Simulation summary

YCr6Sn2Ge4 (space group No. 191) / PBEsol / shear modulus 103 GPa / Young modulus 257 GPa
Y3Ge (space group No. 63) / r2SCAN / maximum on-site magnetic moment 0.25 Bohr magnetons / saturation magnetisation μ_0M_s 0.00 T / spin polarization ratio at the Fermi energy (absolute value) 0.00 % / lowest energy among non-FM spin configurations, referenced to FM -23.1 meV per magnetic atom
Ca2SnS4 (space group No. 81) / r2SCAN+rVV10 / formation energy from the elements -1.56 eV/atom
Co7Fe2Si3O16 (space group No. 160) / r2SCAN / maximum on-site magnetic moment 3.75 Bohr magnetons / saturation magnetisation μ_0M_s 0.64 T / lowest energy among non-FM spin configurations, referenced to FM -77 meV per magnetic atom